First-principles data

compound  space group  case  functional  result
AgCNS  Pnnm  Se substituting for N, 1 in 8  vdW-DF-cx  calculated ε(lowest unoccupied) − ε(highest occupied) 0.694 eV
BaHfAs2O8  C2/m  Cl_O (site 2 of 3), site fraction 1/24  r²SCAN  total magnetic moment per cell 1.001 Bohr magnetons; maximum site-projected spin moment 0.248 Bohr magnetons
NiCu2Al  R3m  (11-20) surface, 6.5 Å film  GGA-PBEsol  work function φ 4.50 eV
MnAlSi  P4/nmm  (001) face, d_slab = 22.8 Å  LDA  DOS near EF (about ±0.2 eV) 0.756 states/eV per atom; spin polarization near EF -44.22 %; maximum site-projected spin moment 1.471 Bohr magnetons
Ta3MnGa2C2  P3m1  Nb_Ta (site 2 of 3), site fraction 1/12  GGA-PBEsol  DOS near EF (about ±0.4 eV) 0.470 states/eV per atom; spin polarization near EF -4.25 %; total magnetic moment per cell 4.473 Bohr magnetons; maximum site-projected spin moment 1.103 Bohr magnetons
CaAgBi  Cmc21  neutral V_Ca, supercell of 24 atoms  vdW-DF2  calculated ε(lowest unoccupied) − ε(highest occupied) 0.000 eV
Pb2ZrTiO6  Cm  neutral V_Zr, 40 atoms per supercell, pure elements as reference  GGA-PBEsol  E_form 13.78 eV
Ag3Cu2Al  P3m1  neutral Al-on-Cu antisite (site 2 of 2), 24-atom cell, from the pure elements  PET-OMat-S (machine-learned potential)  E_form -0.83 eV
Ni8SnAs2  P-1  (001) surface, 6.0 Å film  GGA-PBEsol  work function φ 4.86 eV
Zr5TaAsN5  P1  two widely spaced dopants  r²SCAN  length of lattice vector a 6.526 Å; unit-cell parameter b 6.805 Å; c 9.000 Å; d_min(As–As) 3.554 Å
In3Al2BAs6  Cm  -  HSE  average distance between In and its 4 nearest neighbours 2.601 Å
Y5Sn3  I4/mcm  -  r²SCAN  length of lattice vector a 12.01 Å; c 6.252 Å; ρ 5.894 g cm⁻³; average distance from each atom to its closest neighbor 3.152 Å; shortest interatomic contact 3.126 Å
Al3NP2  P63mc  neutral V_Al (next to 1 N), supercell of 48 atoms  HSE  calculated max. energy gap near EF 0.378 eV; calculated ε(lowest unoccupied) − ε(highest occupied) 0.000 eV
Sr2Bi2O2Te3  C2/m  neutral Te_Bi, 27 atoms per supercell, pure elements as reference  r²SCAN+D3(BJ)  E_form 1.65 eV
InAl3BAs5  R3m  -  GGA-PBEsol  ΔHf -0.14 eV/atom
In2GaP2As  I-4m2  -  HSE  length of lattice vector a 4.109 Å; c 17.55 Å; ρ 4.889 g cm⁻³; average distance from each atom to its closest neighbor 2.494 Å; shortest interatomic contact 2.422 Å